Simulation summary

Compound & Space group & Case & Method & Remark & Result \\
\hline
amorphous In-Ga-Zn oxide (In:Ga:Zn = 3:1:1) & - & O atom (bonded to 2 In, 1 Ga and 1 Zn; 3.97 Å from the defect) at an O vacancy (charge 0; the missing O was bonded to 1 In and 2 Ga; nearest metals Ga at 1.6 Å, In at 1.7 Å, Ga at 2.4 Å, Zn at 2.6 Å and In at 3.4 Å) & LAK on r2SCAN geometries & such values missed their lab check; a learned potential made the glass; the sign means little, as η is near 1 & NQCC C_Q for ¹⁷O -3.18 MHz \\
a Ge dangling bond (backed by two Si and one Ge) near the interface of SiO2 on relaxed Si0.25Ge0.75(001) & - & 0.9 Å into the Si0.25Ge0.75 from interface 1, total charge 0, reaction: Ge-H → bare Ge + H in a nearby bond & RPBE & one path at one site in one model; the products have a lower arrangement; the same calculation in HSE06 missed its lab check & back-reaction barrier, Eb,rev 0.28 eV; ΔE = E_final − E_initial 1.60 eV \\
monoclinic ZrO2 & - & (Mg_Zr–Cl_O) defect complex, C1-symmetric defect at the 3-fold O site, q = +3 & r2SCAN & - & average distance between the defect Cl atom and 2 neighboring O atoms 1.637 angstrom; net integrated spin magnetization 0 μB \\
MoS2 (monolayer) & - & one impact of a neutral 50 eV Ar atom, incident along the normal, aimed at a point 0.1 Å from the highest atom, which is S, on a line that passes 0.10 Å from S at the top and 1.73 Å from Mo 1.6 Å below the top, slab at 0 K & r2SCAN molecular dynamics & not checked against measurements; one trajectory, not a mean & number of the slab's bonds left broken (between the atoms that remain, after relaxing) 0.00; number of new bonds in the slab (between the atoms that remain, after relaxing) 0.00 \\
otherwise H-covered Si(001)-2×1 with rebonded SB steps & - & reaction B(CH3)3(g) → B(CH3)2* + CH3* (dissociative adsorption) at two neighbouring rebonded atoms at a step's foot (bare Si and bare Si), 4.73 nm² cell & transition-state theory on rev-vdW-DF2//r2SCAN+rVV10 & r2SCAN+rVV10 missed its lab check on barriers & log10 r (r in s⁻¹ per free site), from the gas phase at 1 Torr and 400 °C 3.7; log10 r (r in s⁻¹ per free site), from the gas phase at 1 Torr and 600 °C 2.9; log10 r (r in s⁻¹ per free site), from the gas phase at 1 Torr and 800 °C 2.5; log10 r (r in s⁻¹ per free site), from the gas phase at 1 Torr and 1000 °C 2.2; log₁₀ of the first-order rate constant for reaction from the adsorbed state, in s⁻¹, at 400 °C 10.4; log₁₀ of the first-order rate constant for reaction from the adsorbed state, in s⁻¹, at 600 °C 10.9 \\
the gas-phase oxidative addition Ni(CO)3 + HI → NiHI(CO)3 & - & - & transition-state theory with Eckart tunneling on CCSD(T)//ωB97X-D3(BJ) & the same calculation in ωB97M-V missed its lab check on rates; one step's saddle wasn't found in DFT; may be far slower at low pressure; its basis overbinds saddles with such heavy atoms, so the barrier is probably too low & common logarithm of the high-pressure limiting rate coefficient in cm³ molecule⁻¹ s⁻¹ at 100 °C -13.1; common logarithm of the high-pressure limiting rate coefficient in cm³ molecule⁻¹ s⁻¹ at 200 °C -13.1; common logarithm of the high-pressure limiting rate coefficient in cm³ molecule⁻¹ s⁻¹ at 300 °C -13.1; common logarithm of the high-pressure limiting rate coefficient in cm³ molecule⁻¹ s⁻¹ at 400 °C -13.1 \\
Ru & P6_3/mmc & freestanding 0.68 nm thick membrane with (11-20) surface orientation, made, [1-100] transport, 5 ML slab, 300 K & RPBE on rescaled r2SCAN geometries & not checked against measurements; functionals differ widely on its moments & width-normalized ballistic conductance at ΔEF = -0.2 eV 7.40 G₀/nm; width-normalized ballistic conductance at ΔEF = -0.1 eV 7.78 G₀/nm; width-normalized ballistic conductance at ΔEF = +0.1 eV 6.82 G₀/nm; width-normalized ballistic conductance at ΔEF = +0.2 eV 7.57 G₀/nm \\
[Ga(OH)3(H2O)2] = [Ga(OH)4]⁻ + H2O + H⁺ in water & - & - & ωB97M-V/SMD//B3LYP-D4 with 12 explicit outer waters & this method missed its lab check; the method's mean absolute error on like measurements is 1.6 log units & −log Ka at 25 °C 5.9; standard-state reaction Gibbs free energy (25 °C) 33.8 kJ mol⁻¹ \\
hexagonal wurtzite Al0.67Sc0.33N(0001) slab between the Ta-terminated (111) surfaces of two TaN electrodes shorted together & - & ferroelectric: 8 cation layers, single domain, ordering: zigzag minority-cation chains, electrodes: rock-salt TaN strained to the ferroelectric, interfaces: abrupt & self-consistent HSE06 on r2SCAN+rVV10 geometries & the same calculation in HSE06 missed its lab check; the electrode is strained by up to 5.4%; a band edge is near the Fermi level in r2SCAN+rVV10, so carriers may spill into the film; a hybrid is unreliable in the metal & n-type Schottky barrier with polarisation pointing away from the interface 1.23 eV; electron barrier height for polarization directed toward the interface 0.34 eV; Φp (P pointing away from the interface) 2.76 eV; Schottky barrier for holes ΦBp (P toward the contact) 3.65 eV \\
oxidation of the Si-Si bond in the silicon cluster model Si(OH)3-SiH3 by aqueous H2O2/NH3 & - & +3 explicit H2O, [preassociated etchant] = 1 M, stepwise oxidation & ωB97M-V/SMD//B3LYP-D4 & this method missed its lab check & contribution of the gas-phase electronic energy to Δ‡G at T = 25 °C -11.0 kJ mol⁻¹; continuum solvation contribution to the Gibbs energy of activation at 25 °C -4.1 kJ mol⁻¹; zero-point vibrational energy (ZPVE) contribution to the Gibbs energy of activation at 25 °C 13.9 kJ mol⁻¹; thermal enthalpy term in the activation free energy at 25 °C -2.9 kJ mol⁻¹; entropic component of the activation free energy (−TΔS, 25 °C) 60.0 kJ mol⁻¹ \\
vacuum-separated HfO2 (110) slab containing 8 cation layers and constructed from the monoclinic structure (space group P21/c) & - & HCl adsorbed on both faces, 1 per 38 Å² on each & r2SCAN+rVV10 & not checked against measurements; sensitive to the arrangement of H & absolute difference in E_vac between the top and bottom surfaces 0.00 eV; change in ionization potential relative to the bare film (from the bulk VBM, averaged over both surfaces) 2.00 eV \\
Al(CH3)F* dissociation to Al(CH3)* + F* on the (110) face of the γ phase of TiAl, Al-terminated & - & - & harmonic transition-state theory on optB88-vdW//rev-vdW-DF2 & the same calculation in rev-vdW-DF2 missed its lab check on barriers & 200 °C forward rate constant, log10(k/s⁻¹) 8.6; 300 °C forward rate constant, log10(k/s⁻¹) 9.4; 400 °C forward rate constant, log10(k/s⁻¹) 9.9; base-10 logarithm of the per-site reverse rate constant in s⁻¹ at 300 °C and unit coverages 11.7 \\
bare, unpassivated (100) TiN & - & surface Ti atom (bonded to 5 N, and to F of the adsorbate; 0.1 Å below the adsorbate-free surface's top heavy atom) beside reacted hexafluorobutadiene (split into C4F5 (on Ti) and F (on Ti)), adsorbed at a surface density of 0.86 × 10¹⁴ per cm² & r2SCAN+rVV10 & other products may be lower & shortest Ti–N bond length 2.04 angstrom; largest bonded Ti–N distance 2.13 angstrom; Ti–F(ads) bond length 2.32 angstrom \\
gaseous MnO2 & - & name: manganese dioxide & r2SCAN-D4//ωB97X-D3(BJ) & the doublet is spin-contaminated, so the true gap may differ much & electronic energy difference E(doublet) − E(quartet) 0.64 eV \\
polar orthorhombic HfO2 with Ti substituting for 6.25% of the cations & - & film constrained in plane to the (001) net of the polar phase, biaxially strained by -2%, own lowest-energy orientation, alloy modeled by one Hf30Ti2O64 SQS & PBEsol & not checked against measurements & short lattice constant of the pseudocubic cell 4.899 angstrom; intermediate pseudocubic lattice parameter 5.114 angstrom; longest cell edge in the pseudocubic setting 5.234 angstrom \\
O-vacancy defect in a-In-Ga-Zn-O of metal composition In:Ga:Zn = 2:1:3 (atomic) & - & sample #4, 162 atoms & HSE06 (relaxed in HSE06) & a learned potential made the glass; not checked against measurements; the RPA puts such levels lower in energy; corrected for the glass's own relaxation & (+2/0) charge transition level below the conduction band minimum, between the most stable site of each charge state -0.52 eV \\